[HSE06 on r²SCAN geometries] amorphous In-Ga-Zn-O (In:Ga:Zn = 1:1:2), metal with a share of the trapped electrons at an O vacancy (charge 0) (remark: such values missed their lab check, which had only other elements; a learned potential made the glass; some sites may ionize in a larger cell; some sites aren't minima in HSE06; some sites include a lasting rearrangement of the glass): mean absolute nuclear quadrupole coupling constant C_Q of indium-115 across 12 sites where that atom is indium = 317 MHz, ¹¹⁵In C_Q magnitude (min. of 12 In sites) = 95 MHz, magnitude of the ¹¹⁵In NQCC C_Q, highest of 12 In-occupied sites = 458 MHz, SD (1σ) of abs(C_Q) for ¹¹⁵In over 12 In sites = 97 MHz
[r²SCAN+rVV10] one Au atom on free-standing pristine monolayer 1H-MoS2, at 4% biaxial tension, where it lands (remark: this method missed its lab check): out-of-plane distance from the centre plane of the sheet = 3.79 Å
[DFT (r2SCAN)] amorphous In-Ga oxide (In:Ga = 3:1), O atom (bonded to 2 In and 1 Ga at 1.90 to 2.18 Å), defect-free, quenched sample 2 (remark: such values missed their lab check; a learned potential made the glass): oxygen-17 quadrupolar coupling C_Q = 4.46 MHz, quadrupolar asymmetry = 0.47
[DFT (r2SCAN)] N on O's site in amorphous In-Ga oxide (In:Ga = 1:2), at an O site originally bonded to Ga at 1.84 Å, Ga at 1.88 Å, In at 2.17 Å (remark: a learned potential made the glass; not checked against measurements, and a related check on crystals missed; one site in one model; includes a lasting rearrangement of the glass): charge-state transition level (+1/−1) referenced to the VBM = 0.97 eV
[DFT (r2SCAN)] non-crystalline InGaZnO4, O atom (of a hydroxyl; neighbours In at 2.09 Å (which has 5 O), Zn at 2.09 Å (4 O), In at 2.27 Å (6 O); H at 1.001 Å; 1.0 Å from the defect) at interstitial H (charge +1; as a hydroxyl; nearest metals In at 2.4 Å, In at 2.7 Å, Zn at 2.8 Å, Ga at 2.8 Å and In at 2.9 Å) (remark: such values missed their lab check; a learned potential made the glass): oxygen-17 quadrupolar coupling C_Q = -4.07 MHz, quadrupolar asymmetry = 0.73
[RPBE] S replacing Cu at the Σ5 (310) symmetric tilt boundary about [001] in the θ phase CuAl2, one solute atom per 0.91 nm² (remark: not checked against measurements; the solute relaxes over 1 Å off that site): lowest segregation energy, referenced to a substitutional site in bulk CuAl2 (negative values favour segregation) = -0.66 eV
[PBE0-D3(BJ)] gas-phase reaction WO2F2 → WO2F + F: interatomic distance from tungsten to the fluorine atom of the leaving ligand in the reactant = 1.842 Å, total WMBO to the leaving ligand = 0.74, k_rel (relaxed force constant) of the bond undergoing dissociation = 507 N/m, Bader charge of the leaving ligand in the reactant = -0.64 e, electronic dissociation energy to frozen fragments = 597 kJ/mol
[PBEsol on r²SCAN+rVV10 geometries] MFM capacitor at V = 0 (film: Pca21 Hf0.5Zr0.5O2 (001), both electrodes: Mo (110)), 8 cation planes thick, ordered alloy, bcc Mo strained to fit the film, abrupt single-domain model, polarization counted from cubic fluorite, polarized from bottom to top, with one O vacancy between cation planes 3 and 4 from the bottom, on a site that is fourfold in the bulk, one per 79 Å², neutral cell (remark: not checked against measurements): uncorrected E_vac relative to O2 at 0 K = 6.07 eV
[LAK on r²SCAN geometries] F-43m GaAs containing 3.4×10²⁰ cm⁻³ of Zn_Ga defects (1.56% of Ga sites), periodic array of neutral dopants, at the undoped r2SCAN lattice, no spin-orbit coupling (remark: not checked against measurements): p/NA = 1
[r²SCAN+rVV10//rev-vdW-DF2] chain-C6(ad) → CCCC(ad) + C2(ad) on molybdenum (321), chain-C6: a chain of bare carbon atoms (remark: the same calculation in rev-vdW-DF2 missed its lab check; further bonds break past the saddle): reaction barrier measured from the adsorbed reactant = 0.46 eV
[PBE0-D4//rev-vdW-DF2] gaseous Al2(OSiMe3)2Cl4 in the saturated vapor over solid Al2(OSiMe3)2Cl4, molecular crystal, space group P21/c, 2 formula units per primitive cell (remark: the same calculation in rev-vdW-DF2 missed its lab check on differences between like compounds; melting and decomposition are ignored; this method overstates metal-organics' vapor pressures, on average over tenfold): mole fraction in the saturated vapor at a total pressure of 1 Torr = 1
[PBE0-D3(BJ)//ωB97X-D3(BJ)] gaseous Hacac, name: acetylacetone (enol) (remark: this method's mean absolute error is over its lab check's limit; more diffuse functions might bind the anion more; the ion is at best metastable; a dipole-bound anion wouldn't show in this basis): adiabatic electron affinity = -0.07 eV